Simulation summary

Within r2SCAN+rVV10, monoclinic Ba2S7Si2Zn (space group C2/c, monoclinic) is found to have a bulk-to-shear modulus ratio of 2.16, a longitudinal sound velocity of 4.57 km/s, a transverse wave speed cT of 2.44 km/s, a vm of 2.73 km/s, a Debye temperature θD of 278 K and a κ_min of 0.61 W/mK.
tetragonal cerium protactinium sulfide CePaS4 (space group I4_1/amd, tetragonal) was studied in r2SCAN, where its max. atomic-sphere spin moment ms equals 0.92 Bohr magnetons.